Computed values

## rubidium vanadium bromide Rb2VBr5 (space group I4mm, No. 107), -1.6% uniaxial strain along [001]
r²SCAN results
⟨ε⊥⟩: 0.618 %

## Ge3Si2C (space group P3m1, No. 156), +1.5% uniaxial strain along [0001]
r²SCAN results
⟨ε⊥⟩: -0.237 %

## V7Ru (space group I4/mmm), -4.5% uniaxial strain along [001]
r²SCAN results
⟨ε⊥⟩: 1.562 %

## strontium scandium tantalum oxide Sr2ScTaO6 (space group P4/mmm, No. 123), +1% uniaxial strain along [001]
r²SCAN results
⟨ε⊥⟩: -0.172 %